We ran r²SCAN+rVV10 on the strontium calcium arsenide SrCaAs$_2$ (P-62m, no. 189) and found that its interband ε$_2$ at 3 eV is 6.7 and its interband ε$_2$ at 5 eV is 8.3.